DFT results

* monoclinic Rb-K-Zn-Sn compound RbK3Zn2Sn2 (space group Pm): r²SCAN shifted to the HSE06 gap calculated blueshift of the absorption onset from the bandgap 0.36 eV, E_onset (direct absorption, α = 10/μm) 1.80 eV, 589 nm absorption coefficient due to k-conserving transitions 37 per μm, ideal solar cell efficiency for a 0.5 μm thick absorber with direct absorption only 15.9 %
* SrAs2S4 (space group Cc): r²SCAN+rVV10 shifted to the HSE06 gap calculated blueshift of the absorption onset from the bandgap 0.20 eV, E_onset (direct absorption, α = 10/μm) 2.94 eV, 589 nm absorption coefficient due to k-conserving transitions 0.00 per μm, ideal solar cell efficiency for a 0.5 μm thick absorber with direct absorption only 8.6 %
* hexagonal BaCa3Te4 (barium calcium telluride) (space group P63/mmc): r²SCAN+rVV10 shifted to the HSE06 gap calculated blueshift of the absorption onset from the bandgap 0.97 eV, E_onset (direct absorption, α = 10/μm) 3.14 eV, 589 nm absorption coefficient due to k-conserving transitions 0.00 per μm, ideal solar cell efficiency for a 0.5 μm thick absorber with direct absorption only 2.4 %
* MnAl2Te4 (space group P-42m): r²SCAN+rVV10 shifted to the HSE06 gap calculated blueshift of the absorption onset from the bandgap 0.37 eV, E_onset (direct absorption, α = 10/μm) 3.29 eV, 589 nm absorption coefficient due to k-conserving transitions 0.13 per μm, ideal solar cell efficiency for a 0.5 μm thick absorber with direct absorption only 13.9 %